Simulation summary

Formula & Case & Functional & Remark & E_ads − E_ads(clean surface), positive if weaker [eV] \\
\hline
COOH on Rh(211) in the presence of preadsorbed Cp (1.7 × 10¹⁴ cm⁻²) & 1.78 nm² surface supercell & rev-vdW-DF2 & this method missed its lab check on clean surfaces; the search may have missed a lower arrangement of the layer; the clean surface's cell may differ in width & -0.10 \\
SiH3CH3 adsorbed on Si-terminated tetragonal MoSi2(112) precovered with 3.6 (Cp) per nm² & 1.65 nm² cell & RPBE//rev-vdW-DF2 & the same calculation in rev-vdW-DF2 missed its lab check on clean surfaces; the search may have missed a lower arrangement of the layer; the clean surface's cell may differ in width & 0.07 \\
CHOH/Ir(211) with 1.6 EtCp nm⁻² preadsorbed & 1.82 nm² surface supercell & RPBE//rev-vdW-DF2 & the same calculation in rev-vdW-DF2 missed its lab check on clean surfaces; the clean surface's cell may differ in width & 0.04 \\
SiH3SiH2 adsorbed on Ni/Si-terminated NiSi(111) precovered with 1.3 iPr-amd per nm² & 1.54 nm² cell, iPr-amd: N,N'-diisopropylacetamidinate & r²SCAN+rVV10//rev-vdW-DF2 & the same calculation in rev-vdW-DF2 missed its lab check on clean surfaces; the clean surface's cell may differ in width & -0.19 \\
atomic N adsorbed on Ru(0001) precovered with 1.3 cod per nm² & 1.59 nm² cell, cod: 1,5-cyclooctadiene & RPBE//rev-vdW-DF2 & the same calculation in rev-vdW-DF2 missed its lab check on clean surfaces; the clean surface's cell may differ in width & 0.06 \\
CH3CHOH(ad) on a Mo(110) slab preloaded with 2.3 acac ligands per nm² & 1.75 nm² cell, acac: acetylacetonate & rev-vdW-DF2 & this method missed its lab check on clean surfaces; the layer has a lower arrangement that the search missed; the clean surface's cell may differ in width & 0.41 \\
Al(CH3CH(CH2)CH3)3 adsorbed on Al-terminated RuAl(100) precovered with 1.9 tmm per nm² & 1.61 nm² cell, tmm: trimethylenemethane & RPBE//rev-vdW-DF2 & the same calculation in rev-vdW-DF2 missed its lab check on clean surfaces; it binds differently on the clean surface & 0.37 \\